First-principles data

| formula | space group | case | functional | density of states within about 0.4 eV of the Fermi level [states/eV per atom] |
|---|---|---|---|---|
| Li2AgP | P63/mmc | cadmium incorporated on the lithium sublattice (Cd_Li), doped with 6.25% cadmium | DFT (PBEsol) | 0.103 |
| 1T'-TaTe2 | C2/m | - | PBE+D3(BJ) | 0.377 |
| LaBC | I4mm | neutral B vacancy, 24-atom cell | r2SCAN+D4 | 0.412 |
| CoNiAl2 | P21 | neutral aluminum-on-nickel antisite defect (Al_Ni), 32 atoms per supercell | DFT (PBEsol) | 0.623 |